{"formula": "Ru(0001) with adsorbed Ru(CH2CHCH2)", "xc": "rev-vdW-DF2", "remark": "this method missed its lab check", "formation energy (against Ru(s), CH4(g) and H2(g)) [eV]": 3.03}
{"formula": "reaction Al(CH3CH(CH2)CH3)(N(CH3)2)* → Al(CH3CH(CH2)CH3)* + N(CH3)2* on Al-terminated Al3Ti(110)", "xc": "harmonic transition-state theory on r2SCAN+rVV10//rev-vdW-DF2", "remark": "the same calculation in rev-vdW-DF2 missed its lab check on barriers", "log10 of the forward rate constant in s⁻¹ (200 °C)": 3.8, "log10 of the forward rate constant in s⁻¹ (300 °C)": 5.5, "log10 of the forward rate constant in s⁻¹ (400 °C)": 6.6, "log10 of the backward rate constant in s⁻¹ (300 °C, per site at unit coverages)": 7.5}
{"formula": "hexagonal lanthanum oxide", "sg": "P-3m1, No. 164", "case": "substitutional Al on the La site, net spin 0 μB at charge 0 and 1 μB at charge -1", "xc": "HISS", "remark": "depends on the cell's size; from an extrapolated curve; such barriers missed their lab check, and real ones can be far lower", "Marcus capture barrier (electron capture at charge 0) [eV]": 0.09}
{"formula": "product complex of the gas-phase reaction Hf(CH3O)(MeCp)2(CH3) + SiH(NH2)3 → HfH(CH3O)(MeCp)2 + Si(CH3)(NH2)3", "case": "singlet; second reactant: a molecular model of a hydride on nitride; surface modeled: silicon nitride", "xc": "r2SCAN-D4//ωB97X-D3(BJ)", "remark": "not checked against measurements", "enthalpy at 298 K relative to the separated reactants [kJ/mol]": -52.3}
{"formula": "vacuum-separated Hf0.5Zr0.5O2 (011) slab containing 8 cation planes and constructed from the non-centrosymmetric orthorhombic structure (space group Pca2_1)", "case": "polar axis c, Hf and Zr in alternate planes, 1×2 cell, with 1 × (F⁻ added on the positive face and O replaced by F on the negative face) per 75 Å² cell", "xc": "one-shot HSE06 on r2SCAN+rVV10 orbitals and geometries", "remark": "this method missed its lab check; the k-mesh can miss a band edge", "ionisation energy (from the bulk band edge, polarization's positive face) [eV]": 8.04, "ionisation energy (from the bulk band edge, polarization's negative face) [eV]": 8.25}
{"formula": "gas-phase dissociative ionization e⁻ + LaMe2(OH) → LaMe2⁺ + OH + 2 e⁻", "xc": "B2GP-PLYP-D3(BJ)//ωB97X-D3(BJ)", "remark": "not checked against measurements", "thermochemical threshold energy at 0 K [eV]": 10.49}
{"formula": "the gas-phase abstraction Ru(cymene)(tmm) + H → Ru(cyclo[C(CH(CH2)(CH3))CHCHC(CH3)CHCH])(tmm) + H2", "case": "cymene: p-cymene, tmm: trimethylenemethane", "xc": "ωB97X-D3(BJ)", "activation entropy at 298 K and 1 bar (from separated reactants, doublet path) [J/(mol K)]": -96.4, "zero-point contribution to the activation enthalpy (from separated reactants, doublet path) [kJ/mol]": -6.6}
{"formula": "electron-impact cracking of S(O)H gas to SO⁺ + H + 2e⁻", "xc": "PBE0-D3(BJ)//ωB97X-D3(BJ)", "remark": "not checked against measurements", "thermochemical threshold energy at 0 K [eV]": 12.97}
{"formula": "bare Cu(111)", "case": "reaction Ru(tmm)(CO)3 → Ru(tmm)(CO)2* + CO* (Ru(tmm)(CO)3 = tricarbonyl(trimethylenemethane)ruthenium) at a full inhibitor layer of iodoethane (bound by EtI → C2H5* + I*; 2.7 per nm²), 1.48 nm² cell", "xc": "rev-vdW-DF2//r2SCAN+rVV10", "remark": "not checked against measurements", "reaction energy (from the separated reactants to the adsorbed products) [eV]": 0.28}
{"formula": "wurtzite zinc oxide", "sg": "P63mc, No. 186", "case": "Zn vacancy defect, charge -1, spin 1/2, about Cs symmetry, nucleus: Zn with 4 O at 1.96 to 1.98 Å, 4.82 Å from the atom with the most spin, mean of 2 alike", "xc": "HSE", "net spin on the atom (in its Voronoi cell) [electrons]": 0.001, "net p spin on the atom (in its PAW sphere) [electrons]": 0.001, "net d spin on the atom (in its PAW sphere) [electrons]": 0.001}
{"formula": "a Ge dangling bond (backed by three Ge) near the interface of nitrided GeO2 on Ge(001)", "case": "0.9 Å into the Ge from interface 1, total charge 0, reaction: Ge• + H2 → Ge-H + H", "xc": "r²SCAN", "remark": "one path at one site in one model; the released atom ends up bonded, not free; an end point may not be fully relaxed; not checked against measurements", "energy of the initial state relative to the neutral dangling bond alone and H2 in the gas [eV]": 0.26, "reaction energy from separated reactants to separated products [eV]": 1.63}
{"formula": "SiI3CH3(a) → CH3(a) + SiI3(a) at the Si-terminated Mo3Si(110) surface", "xc": "rev-vdW-DF2", "remark": "this method missed its lab check", "activation barrier from the adsorbed reactant [eV]": 1.56, "energy of the transition state relative to the gas-phase reactant [eV]": -0.60}
{"formula": "alpha-quartz SiO2", "sg": "P3221", "case": "Ge on Si's site next to interstitial O, charge +2, spin 1, about C1 symmetry, nucleus: O with 2 Si at 1.61 to 1.62 Å, 2.81 Å from the atom with the most spin", "xc": "HSE", "principal ¹⁷O hyperfine value (smallest in size) [MHz]": 0.15, "principal ¹⁷O hyperfine value (middle in size) [MHz]": 0.23, "principal ¹⁷O hyperfine value (largest in size) [MHz]": -3.57, "core-polarization part of the isotropic ¹⁷O hyperfine coupling [MHz]": 0.78}
{"formula": "β-Ga2O3(010), hydroxylated, terminal OH 5.8 nm⁻², bridging OH 5.8 nm⁻²", "case": "reaction O-GaMe2* + H2O → O-GaMe(OH)* + CH4 (co-reactant's ligand exchange; following O-H* + GaMe3 → O-GaMe2* + CH4; the grafted Ga is bonded to one O and one OH of the surface), 1.37 nm² cell", "xc": "HSE06-D3(BJ)//r2SCAN+rVV10", "remark": "not checked against measurements", "adsorption energy before reaction (negative if bound) [eV]": -0.77, "reaction energy (from the separated reactants to the separated products) [eV]": -0.92, "reaction energy (from the separated reactants to the separated products, at the best site found) [eV]": -1.60, "reaction energy (from the separated reactants to the adsorbed products, before desorption) [eV]": -1.06, "desorption energy of the gaseous product [eV]": 0.14}
{"formula": "gas-phase reaction YCp3(PH3) → YCp3 + PH3", "xc": "ωB97M(2)//PBE0-D3(BJ)", "remark": "not checked against measurements", "bond dissociation enthalpy at 298 K [kJ/mol]": 49.4}
{"formula": "Co2Zn11", "sg": "I-43m, No. 217", "xc": "RPBE//rev-vdW-DF2", "remark": "not checked against measurements", "harmonic free energy of formation at 200 °C [eV/atom]": -0.050, "harmonic free energy of formation at 300 °C [eV/atom]": -0.046, "harmonic free energy of formation at 400 °C [eV/atom]": -0.042}
{"formula": "clean W(110)", "case": "C atom (in C6H5CoO; bonded to O and Co, and to 3 W of the surface) of reacted CoCp(CO)2 (split into C6H5CoO (on W) and CO (on W)), coverage 0.88 per nm²", "xc": "PBEsol ΔSCF on r2SCAN+rVV10 geometries", "remark": "not checked against measurements; other products may be lower", "core-level C 1s binding-energy shift (relative to C bonded to O and Co in gaseous CoCp(CO)2, after adding the adsorbate-free surface's work function) [eV]": -3.35}
{"formula": "amorphous InGaZnO4 (cooled at 270 K/ps)", "case": "Zn atom (neighbours O at 1.93, 1.94, 1.97 and 2.11 Å; nearest metal Ga at 3.08 Å; 2.49 Å from the defect) at interstitial H (charge +1; as a hydroxyl; nearest metals Zn at 2.5 Å, Zn at 2.5 Å, In at 2.7 Å, Ga at 3.0 Å and Ga at 3.0 Å)", "xc": "r2SCAN ΔSCF", "remark": "not checked against measurements; a learned potential made the glass; without the cell's charged background, about 0.2 eV higher per unit of positive charge", "core-level Zn 2p binding-energy shift (relative to its element's mean in the defect-free film) [eV]": 0.44}
{"formula": "gaseous Bi(NMe2)", "case": "name: (dimethylamido)bismuth", "xc": "PBE0-D3(BJ)//ωB97X-D3(BJ)", "remark": "not checked against measurements", "anion vertical detachment energy [eV]": 1.05}
{"formula": "diamond-structure Si (Fd-3m) in which Sb replaces 0.463% of the atoms (N_Sb = 2.3×10²⁰ cm⁻³)", "case": "periodic array of neutral dopants, at the undoped r2SCAN lattice, no spin-orbit coupling", "xc": "r²SCAN", "remark": "not checked against measurements", "Fermi level above the conduction band edge (undoped host with as many electrons in jellium) [eV]": 0.120}
{"formula": "H-covered Si(111) with one adatom bound to each topmost Si", "case": "etch step (*Si)GeH2Cl + HF(g) → *SiH + GeH2ClF(g) (HF breaking the last Ge-Si back bond), 1.15 nm² cell", "xc": "HSE06-D3(BJ)//r2SCAN+rVV10 with a ωB97M-V cluster correction", "remark": "r2SCAN+rVV10 missed its lab check on barriers", "activation barrier (from the adsorbed state) [eV]": 2.25, "transition-state energy (relative to the separated reactants) [eV]": 1.98, "reverse barrier (from the adsorbed products) [eV]": 2.18}
{"formula": "the gas-phase dissociation MeSH → SMe + H", "case": "parent molecule: methanethiol", "xc": "CCSD(T)//ωB97X-D3(BJ)", "remark": "not checked against measurements", "bond dissociation energy at 0 K [eV]": 3.66}
{"formula": "O in place of one Co atom 0.2 Å below the Al/Co-terminated CoAl(110) surface", "case": "O relaxes off the site", "xc": "rev-vdW-DF2", "remark": "this method missed its lab check on pure metals; metastable, as the impurity lies lower away from the site", "substitution energy (O taken from gaseous H2O minus H2, Co returned to ferromagnetic solid Co) [eV]": -0.32, "segregation energy (from the like site 4.1 Å deep, negative if this site is favored) [eV]": -1.92}
{"formula": "O-covered Mo(110) (0.50 ML, threefold sites, 2×1)", "case": "Si atom (in H6NSi3; bonded to 2 H and N, and to O of the surface; one of 2 alike) of reacted trisilylamine (split into H6NSi3 (on Mo and O) and 3 × H (on Mo)), coverage 0.89 per nm²", "xc": "PBEsol ΔSCF on r2SCAN+rVV10 geometries", "remark": "its lab check passed, but had no case like this; other products may be lower", "core-level Si 2p3/2 binding energy (from the Fermi level, calibrated to one measured line) [eV]": 101.53}